First-principles data

1. GeSi2N4 (P21/m), -0.8% biaxial strain in the (001) plane: PBE+D3 harmonic average of the effective mass of holes over crystal directions 1.162 m_0